DFT results

Calculations on Y3MgRu (space group Fmmm) with DFT-r2SCAN yield a Ru quadrupolar coupling constant CQ (absolute value) of 123 MHz and a Ru NQR frequency ν_NQR (highest line) of 33.6 MHz. With r²SCAN + SOC, we obtain for CrCoAl5 (space group P4/mmm) a MAE per unit volume of -0.099 MJ/m³, a magnetic anisotropy ΔE of -0.064 meV per magnetic atom and a spin-only saturation magnetization μ₀M_s of 0.38 T. With DFT-HSE06, we obtain for K6SrI8 (space group Fm-3m) a calculated bandgap energy of 5.13 eV. Calculations on luzonite-type Ga0.75Al0.25As with GW (G₀W₀@r²SCAN) yield a calculated smallest direct gap of 1.82 eV, a quasiparticle weight at the valence band maximum of 0.78, a quasiparticle residue at the bottom of the conduction band of 0.79, a bandgap calculated with spin–orbit coupling (SOC) of 1.72 eV and a calculated smallest direct gap including spin–orbit coupling (SOC) of 1.72 eV. As measured, Ga0.75Al0.25As (alloy, F-43m) has a band gap of 1.81 eV (film, 300 K, direct, reflectivity). With DFT-r2SCAN, we obtain for Pd3AuSn2 (space group P-3m1) an average Bader volume of Pd of 17.1 Å3, an average Bader volume of Au of 19.2 Å3 and an average Bader volume of Sn of 16.7 Å3. Calculations on CsSmCdTe3 (space group Cmcm) with r²SCAN+rVV10 shifted to the HSE06 gap (remark: 4f levels left out) yield a calculated blueshift of the absorption onset from the bandgap of 0.15 eV, a lowest photon energy with direct absorption coefficient α_dir ≥ 10 μm⁻¹ of 2.82 eV, an absorption coefficient at 589 nm from direct transitions of 0.00 per μm and an ideal solar conversion efficiency of a 0.5 micron thick PV cell without phonon-assisted absorption of 15.0 %. With DFT-r2SCAN, we obtain for Zr6Pt7Ga16 (space group Fm-3m) a main component Vzz of the EFG tensor at Zr of 5.47 ×10²¹ V/m², a η of the EFG at Zr of 0.00, a Zr quadrupolar coupling constant CQ (absolute value) of 23.3 MHz and a Zr NQR frequency ν_NQR (highest line) of 6.99 MHz. Calculations on LuCr4Cm3O12 (space group Pm) with r²SCAN+U yield a calculated smallest direct gap of 2.72 eV and a bandgap calculated with spin–orbit coupling (SOC) of 2.55 eV.